Task: estimate the LAK on r2SCAN geometries result for an O atom (bonded to 3 Ga; 3.60 Å from the defect) at interstitial H (charge -1; as a hydroxyl; nearest metals Ga at 2.6 Å, Ga at 2.6 Å, In at 2.6 Å, Ga at 2.6 Å and In at 2.7 Å) in a-In–Ga–Zn–O with cation ratio In:Ga:Zn = 3:2:1 (remark: such values missed their lab check; a learned potential made the glass; it may ionize in a larger cell; metals trap two of the electrons, and in HSE06 such forms are almost never as stable as charge +1).
Answer: C_Q (e²qQ/h) of ¹⁷O 5.73 MHz

Task: estimate the HSE06 result for Si replacing Hf paired with a H interstitial defect in o-HfO₂ (Pca2₁) (charge 0, spin 1/2, about C1 symmetry, nucleus: O with 1 Si at 1.64 Å and 2 Hf at 2.19 to 2.21 Å, 1.64 Å from the atom with the most spin) (remark: this charge is never the stable one; the electron may be partly the host's own).
Answer: smallest-magnitude principal value of the ¹⁷O hyperfine tensor -45.2 MHz, principal component of A(¹⁷O) with the second-largest magnitude -46.1 MHz, ¹⁷O A-tensor eigenvalue of largest magnitude -83.6 MHz and core-polarisation term of the isotropic ¹⁷O HFCC 9.38 MHz

Q: What does HSE06 on r2SCAN geometries give for a Ga atom (bonded to 4 O at 1.82 to 1.87 Å) in amorphous Ga-Zn oxide (Ga:Zn = 1:1) (defect-free, quenched sample 7) (remark: such values missed their lab check; a learned potential made the glass)?
A: The quadrupole interaction constant C_Q of the ⁷¹Ga nucleus is 9.2 MHz.

Q: What does HSE06 on r2SCAN geometries give for In-doped 4H-SiC (P6₃mc, 3.0×10²¹ cm⁻³, 6.25% of Si sites substituted) (ordered array of neutral impurities on hexagonal (h) sites, 4 nearest-neighbor C, pure host's r2SCAN lattice, local symmetry 3m, spin-orbit coupling neglected) (remark: not checked against measurements; another form is close in energy, and other methods may prefer it; unreliable, as the coarse k-mesh may polarize the carriers falsely; its carriers are neither clearly free nor bound)?
A: The energy of the minority-spin conduction band edge relative to the majority-spin edge is 0.031 eV.

Q: What does HISS give for an O vacancy filled by one H in amorphous In-W-Zn oxide, In:W:Zn atomic ratio 3:1:2 (site mean) (remark: a learned potential made the glass; not checked against measurements; single trapped electrons weren't searched, and may be lower in hybrids; at some sites another trap is over 1 eV lower)?
A: The (+/−) level's depth below the conduction band minimum is 0.12 eV and the E_c − E(+1/-1), both charge states taken after any downhill hop is -0.07 eV.

Q: What does HSE06 on r2SCAN geometries give for an O atom (bonded to 1 In and 2 Ga; 3.53 Å from the defect) at an O vacancy (charge +2; the missing O was bonded to 2 In and 2 Ga; nearest metals Ga at 2.0 Å, Ga at 2.1 Å, In at 2.4 Å, In at 2.5 Å and Ga at 3.2 Å) in amorphous In-Ga oxide (In:Ga = 1:1) (remark: such values missed their lab check; a learned potential made the glass)?
A: The C_Q (e²qQ/h) of ¹⁷O is 2.97 MHz.

Task: estimate the r2SCAN result for hydrogen interstitial (H_i) in amorphous In-Hf oxide with In:Hf = 5:1 (two H–In bonds (1.81 Å, 1.82 Å), first O neighbour of H at 2.37 Å, defect in the -1 charge state) (remark: a learned potential made the glass; this method's wavenumbers just missed their lab check).
Answer: highest harmonic wavenumber of H 1936 cm⁻¹ and Bader charge of H -0.45 e

Q: What does r2SCAN give for La migration by the vacancy mechanism in OsAl (Pm-3m) (on Al's site, paired with a vacancy of Al) (remark: not checked against measurements; an upper bound; activation energies built on it missed their lab check)?
A: The activation energy for migration in three dimensions is 5.04 eV and the highest transition-state energy among the impurity hops, referenced to the ground-state impurity–vacancy complex is 2.63 eV.

Q: What does PBEsol on r2SCAN geometries give for the recoil ejection of F from the surface of initially bare Ge(100), with buckled dimers (p(2×2)), then modified (added HF: 1.6 per nm²) (kick along the outward normal to the F atom, which has 1 F-Ge bond to the surface and is outermost, 1.28 nm² cell at 0 K) (remark: the same calculation in r2SCAN missed its lab check on differences between elements' cohesive energies)?
A: The unrelaxed removal energy of neutral F (all atoms fixed) is 5.22 eV.

Q: What does r2SCAN-D4/SMD//B3LYP-D4 with no outer waters give for the equilibrium [Pb(H₂O)₆]²⁺ + C₁₀H₁₂N₂O₈⁴⁻ ⇌ [Pb(C₁₀H₁₂N₂O₈)]²⁻ + 6 H₂O in aqueous solution (ligand, in any protonation state: ethylenediaminetetraacetate) (remark: the same calculation in ωB97M-V/SMD missed its lab check; the method's mean absolute error on like measurements is 10.1 log units)?
A: The log₁₀ K_bind (25 °C) is 40.3.

Task: estimate the r2SCAN+rVV10 result for a single adatom of Cu on Al(111) with one quarter of its top-layer sites taken by W (remark: the adatom is metastable, as it's lower once it enters or rearranges the surface; the added element's arrangement is assumed).
Answer: energy change for site exchange with a surface atom -0.359 eV

Task: estimate the BEEF-vdW on rev-vdW-DF2 geometries result for an ordered monolayer of the sulfonic acid C6H6O3S (R-SO3H → RSO3* + ½ H2, R = phenyl) on bare Cu(100) surface (areal density 5.26 nm⁻², 2-molecule supercell) (remark: not checked against measurements).
Answer: monolayer formation energy per molecule from the uncoated substrate and the vapor (negative values favorable) -0.71 eV and substrate workfunction (WF) before SAM deposition 4.74 eV